DFT results

AlN (wurtzite), Mg content 4.17% and Sn content 4.17% of cation sites, unstressed, disorder represented by a single Al$_{44}$Mg$_{2}$Sn$_{2}$N$_{48}$ quasirandom cell
functional: r2SCAN meta-GGA
ε$_{11}$^S (static, ⊥ c): 7.96
ε$_{33}$^S (static): 9.44

Y-doped wurtzite Al$_{0.67}$Sc$_{0.33}$N with Y on 12.5% of cation sites, unstressed, disorder represented by a single Al$_{26}$Sc$_{16}$Y$_{6}$N$_{48}$ quasirandom cell
functional: r2SCAN+rVV10
ε$_{11}$^S (static, ⊥ c): 10.40
ε$_{33}$^S (static): 15.14

Al$_{0.75}$Sc$_{0.25}$N (wurtzite), Ca content 2.08% and Si content 2.08% of cation sites, unstressed, disorder represented by a single Al$_{34}$Sc$_{12}$SiCaN$_{48}$ quasirandom cell
functional: DFT-LDA
ε$_{11}$^S (static, ⊥ c): 9.54
ε$_{33}$^S (static): 12.65

Sc-doped wurtzite GaN with Sc on 33.3% of cation sites, unstressed, disorder represented by a single Ga$_{32}$Sc$_{16}$N$_{48}$ quasirandom cell
functional: r2SCAN meta-GGA
remark: not checked against measurements
ε$_{11}$^S (static, ⊥ c): 10.71
ε$_{33}$^S (static): 13.19

GaN (wurtzite), Ca content 4.17% and Ta content 2.08% of cation sites, unstressed, disorder represented by a single Ga$_{45}$Ca$_{2}$TaN$_{48}$ quasirandom cell
functional: r2SCAN meta-GGA
remark: not checked against measurements
ε$_{11}$^S (static, ⊥ c): 10.00
ε$_{33}$^S (static): 11.18

wurtzite AlN:Zr with 6.25% cation-site substitution and 2.08% of cation sites vacant for charge compensation, (0001) film, equibiaxial strain 0%, one SQS realization, cell contents Al$_{44}$Zr$_{3}$N$_{48}$
functional: r2SCAN meta-GGA
remark: not checked against measurements
ε$_{11}$^S (static, ⊥ c): 8.37
ε$_{33}$^S (static): 11.71

AlN (wurtzite), Zn content 8.33% and Zr content 8.33% of cation sites, (0001) film, equibiaxial strain +3%, one SQS realization, cell contents Al$_{40}$Zn$_{4}$Zr$_{4}$N$_{48}$
functional: DFT-LDA
remark: not checked against measurements
ε$_{11}$^S (static, ⊥ c): 9.73
ε$_{33}$^S (static): 13.56

wurtzite-type Al$_{0.75}$Sc$_{0.25}$N doped with beryllium on 2.08% of the cation sites and oxygen on 2.08% of the anion sites, unstressed, disorder represented by a single Al$_{35}$Sc$_{12}$BeN$_{47}$O quasirandom cell
functional: DFT-LDA
ε$_{11}$^S (static, ⊥ c): 9.35
ε$_{33}$^S (static): 12.62

wurtzite AlN with Mg on 16.7% of the cation sites and Zr on 16.7% of the cation sites, (0001) film at -3% biaxial strain, one quasi-random Al32Mg8Zr8N48 cell
functional: GGA-PBEsol
remark: not checked against measurements
ε$_{11}$^S (static, ⊥ c): 9.97
ε$_{33}$^S (static): 12.39

In-doped wurtzite GaN with In on 33.3% of cation sites, unstressed, disorder represented by a single Ga$_{32}$In$_{16}$N$_{48}$ quasirandom cell
functional: HSE06 hybrid DFT
remark: not checked against measurements
ε$_{11}$^S (static, ⊥ c): 10.15
ε$_{33}$^S (static): 11.31

wurtzite AlN with Y on 33.3% of the cation sites, (0001) film at +3% biaxial strain, one quasi-random Al32Y16N48 cell
functional: GGA-PBEsol
remark: not checked against measurements
ε$_{11}$^S (static, ⊥ c): 11.62
ε$_{33}$^S (static): 16.25

hexagonal wurtzite GaN with 8.33% anion-site As doping, Ga$_{48}$N$_{44}$As$_{4}$ supercell, zero stress
functional: HSE06 hybrid DFT
remark: not checked against measurements
ε$_{11}$^S (static, ⊥ c): 10.10
ε$_{33}$^S (static): 11.68